Simulation summary

crystal	space group	system	method	result
Sr2CaF6	P-3m1, no. 164	neutral point defect H_i, 36-atom supercell, referenced to the pure elements	LDA	defect formation energy 2.3 eV
ordered Mg0.6Zn0.4O	C2/m, no. 12	(100) slab, 12.9 Å thin film	TPSS	work function 4.9 eV